First-principles data

* BaVN3 [Cmcm]: PET-OMat-S (machine-learned potential) V/N 16.1 Å3/atom
* 1T-NbSe2 [P-3m1], V substituting for Nb, 1 in 9: r2SCAN+D3(BJ) (remark: doubtful) total magnetic moment per cell 3.387 μ_B
* (100) tetragonal MgY2S3 surface [I4/mmm], film thickness 7.6 Å: r2SCAN mean nearest-neighbour distance 2.615 Å, distance between the top and bottom atomic planes of the slab 5.939 Å, minimum atomic pair distance r_min 2.491 Å
* KIBr2 [R-3m]: SevenNet-0 (machine-learned potential) (remark: without LO-TO splitting) highest-frequency Γ mode without LO–TO splitting 158 1/cm
* hexagonal Mo3VS6Se2 [P-6m2], Sb substitutional on S (Sb_S) (site 2 of 3), 1/18 substitution: r2SCAN+rVV10 average DOS within approximately ±0.4 eV of the Fermi level 0.206 states/eV per atom, DOS spin polarization near EF -1.89 %, total magnetic moment per cell 3.484 μ_B, max. atomic spin moment ms 1.026 μ_B
* orthorhombic CaMg2CdTe3Se [Immm]: r2SCAN CBM effective mass 0.25 mₑ
* SrCa2Zn2, film, in (100) orientation,, roughly 9 angstroms thick, using the ordered phase's crystallographic axes, outermost calcium atoms replaced by barium: PBEsol work function Φ 2.52 eV
* SC16 GaAs, Br substituting for As, sublattice concentration 1/16: rev-vdW-DF2 calculated HOMO-LUMO energy gap ΔEHL 0.039 eV